| formula | space group | system | functional | remark | result | experimental value |
|---|---|---|---|---|---|---|
| Fe2 In1 Rh3 | P-3m1, #164 | under biaxial strain of +0.5% in the (11-20) plane | DFT (PBEsol) | - | density of electronic states g(E) within roughly 0.2 eV on either side of the Fermi level 1.043 states/eV per atom; spin polarisation of the electronic states near the Fermi level -79.78 %; max. atomic spin moment ms 3.150 μB; E(ε) − E(0) 0.648 meV per atom; ⟨σ∥⟩ (tension positive) 1.486 GPa | - |
| C1 N1 Nb2 | R-3m, #166 | +1.6% strain along the [0001] axis, no transverse cell relaxation | WC | - | density of electronic states g(E) within roughly 0.2 eV on either side of the Fermi level 0.314 states/eV per atom; mean magnitude of the group velocity on the Fermi surface 7.166 10⁵ m/s | - |
| Co3 Ru1 Si4 | R3, #146 | under biaxial strain of +2% in the (0001) plane | r2SCAN meta-GGA | - | density of electronic states g(E) within roughly 0.2 eV on either side of the Fermi level 0.502 states/eV per atom; spin polarisation of the electronic states near the Fermi level -59.73 %; max. atomic spin moment ms 0.480 μB | - |
| C1 Ta1 W1 | P3m1, #156 | - | DFT (PBE) | - | density of electronic states g(E) within roughly 0.2 eV on either side of the Fermi level 0.339 states/eV per atom; mean magnitude of the group velocity on the Fermi surface 6.540 10⁵ m/s | - |
| Pd3 Pt2 Ru1 Si3 | Pm, #6 | - | vdW-DF | - | density of electronic states g(E) within roughly 0.2 eV on either side of the Fermi level 0.401 states/eV per atom | - |
| Hf1 Ni2 Si2 | I4/mmm, #139 | under biaxial strain of +1.2% in the (001) plane | DFT (PBE) | - | density of electronic states g(E) within roughly 0.2 eV on either side of the Fermi level 0.500 states/eV per atom; E(ε) − E(0) 2.350 meV per atom; ⟨σ∥⟩ (tension positive) 2.443 GPa | - |
| simple cubic Bi | - | - | WC | - | density of electronic states g(E) within roughly 0.2 eV on either side of the Fermi level 0.578 states/eV per atom; mean magnitude of the group velocity on the Fermi surface 16.29 10⁵ m/s | - |
| C2 Ta1 W1 | R-3m, #166 | - | r2SCAN meta-GGA | - | density of electronic states g(E) within roughly 0.2 eV on either side of the Fermi level 0.376 states/eV per atom; mean magnitude of the group velocity on the Fermi surface 7.434 10⁵ m/s | - |
| Cd1 Pb1 Te2 | R-3m, #166 | uniaxially strained by -1.2% along [0001] | DFT (PBEsol) | - | density of electronic states g(E) within roughly 0.2 eV on either side of the Fermi level 0.113 states/eV per atom | - |
| AgIn3 | P-6m2 | - | DFT (PBE) | - | density of electronic states g(E) within roughly 0.2 eV on either side of the Fermi level 0.433 states/eV per atom; mean magnitude of the group velocity on the Fermi surface 9.883 10⁵ m/s; isotropically averaged Drude plasma energy 8.068 eV; ab-plane unscreened plasma frequency 8.036 eV; free-carrier plasma energy in the c direction 8.132 eV; direction-averaged resistivity scaling figure of merit (ρ0λ) 9.526 10⁻¹⁶ Ω m² | - |
| Ge2 In1 Sc1 Te5 | P3m1, #156 | - | optB86b-vdW | doubtful | density of electronic states g(E) within roughly 0.2 eV on either side of the Fermi level 0.142 states/eV per atom | - |
| face-centered cubic Ru | - | - | DFT (PBE) | - | density of electronic states g(E) within roughly 0.2 eV on either side of the Fermi level 1.113 states/eV per atom; mean magnitude of the group velocity on the Fermi surface 6.676 10⁵ m/s; VRH shear modulus G 191.8 GPa; polycrystalline Young's modulus (Hill) 476.3 GPa; single-crystal elastic constant C11 477.8 GPa; single-crystal elastic constant C12 221.8 GPa | Ru (cph, P63/mmc): Young's modulus 417 GPa; Ru (hcp, P63/mmc): shear modulus 173 GPa (298 K, annealed) |
| C4 Ge1 Si3 Sn2 | P3m1, #156 | under biaxial strain of -1.5% in the (0001) plane | rev-vdW-DF2 | - | density of electronic states g(E) within roughly 0.2 eV on either side of the Fermi level 0.149 states/eV per atom; E(ε) − E(0) 7.589 meV per atom; ⟨σ∥⟩ (tension positive) -5.596 GPa | - |
| rock-salt NbC | Fm-3m | - | PBE+SOC | - | density of electronic states g(E) within roughly 0.2 eV on either side of the Fermi level 0.368 states/eV per atom; mean magnitude of the group velocity on the Fermi surface 7.985 10⁵ m/s | - |
| WReO6 | P4/mmm | -2.4% biaxial strain in the (001) plane | DFT (PBEsol) | - | density of electronic states g(E) within roughly 0.2 eV on either side of the Fermi level 0.162 states/eV per atom; E(ε) − E(0) 38.22 meV per atom; ⟨σ∥⟩ (tension positive) -19.42 GPa | - |
| cubic SrNbO3 | - | -2.25% equibiaxial strain in (001), other strain components zero | r2SCAN meta-GGA | doubtful | density of electronic states g(E) within roughly 0.2 eV on either side of the Fermi level 0.231 states/eV per atom | - |
| Ta2VMn | P2/m | +1% biaxial strain in the (001) plane | SCAN | - | density of electronic states g(E) within roughly 0.2 eV on either side of the Fermi level 0.926 states/eV per atom; mean magnitude of the group velocity on the Fermi surface 3.906 10⁵ m/s | - |
| TiNbN2 | P4/mmm | - | r2SCAN meta-GGA | - | density of electronic states g(E) within roughly 0.2 eV on either side of the Fermi level 0.465 states/eV per atom; E − E(C2/m) 12.98 meV per atom | - |
| Mn2 Se1 Te1 | - | two-dimensional crystal | AM05 | not the ground state | density of electronic states g(E) within roughly 0.2 eV on either side of the Fermi level 0.930 states/eV per atom; spin polarisation of the electronic states near the Fermi level 28.97 %; max. atomic spin moment ms 2.311 μB | - |
| Hf1 Si4 Ti1 W2 | Pm, #6 | - | DFT (PBE) | - | density of electronic states g(E) within roughly 0.2 eV on either side of the Fermi level 0.344 states/eV per atom | - |
| B2 Cu1 Li1 Si2 | P-3m1, #164 | - | TPSS | - | density of electronic states g(E) within roughly 0.2 eV on either side of the Fermi level 0.163 states/eV per atom | - |
| SnPtTe4 | P2/m | +2.4% uniaxial strain along [010] | DFT (PBEsol) | - | density of electronic states g(E) within roughly 0.2 eV on either side of the Fermi level 0.378 states/eV per atom; E(ε) − E(0) 3.617 meV per atom; longitudinal stress in uniaxial tension (+) or compression (−) 1.818 GPa | - |
| SbO2 | P42/mnm | on the lattice of BiO2 | TPSS | - | density of electronic states g(E) within roughly 0.2 eV on either side of the Fermi level 0.347 states/eV per atom | - |
| Ga1 In1 Se2 Te1 | R3m, #160 | under an applied pressure of 1 GPa | DFT-LDA | - | density of electronic states g(E) within roughly 0.2 eV on either side of the Fermi level 0.281 states/eV per atom | - |